{"compound": "CsRbZrF6", "space_group": "F-43m", "method": "r2SCAN", "formation energy [eV per atom]": -3.6}
{"compound": "P2H4Cl2", "space_group": "C2/m", "method": "r²SCAN+D4", "formation energy [eV per atom]": -0.3}
{"compound": "LuAgSe2", "space_group": "P212121", "method": "r²SCAN+D4", "formation energy [eV per atom]": -1.4}
{"compound": "BaCuSi2O6", "space_group": "P4/mmm", "method": "r²SCAN+rVV10", "formation energy [eV per atom]": -2.7}
{"compound": "RbKAu2Te2", "space_group": "P-3m1", "method": "r²SCAN+rVV10", "formation energy [eV per atom]": -0.7}
{"compound": "CaBePF", "space_group": "P4/nmm", "method": "r2SCAN", "formation energy [eV per atom]": -2.1}
{"compound": "C3S2BrCl3", "space_group": "P21/m", "method": "r²SCAN+D4", "formation energy [eV per atom]": 0.0}
{"compound": "CaZnPH", "space_group": "P4/nmm", "method": "PBE", "formation energy [eV per atom]": -0.6}
{"compound": "KB2F7", "space_group": "P212121", "method": "r2SCAN", "formation energy [eV per atom]": -3.1}
{"compound": "Li2CoMnO4", "space_group": "P4122", "method": "r²SCAN+U", "formation energy [eV per atom]": -1.9}
{"compound": "Y2Rh3Ga", "space_group": "R-3m", "method": "r2SCAN", "formation energy [eV per atom]": -0.9}
{"compound": "AlSeBr", "space_group": "P3m1", "method": "r²SCAN+D4", "formation energy [eV per atom]": -1.1}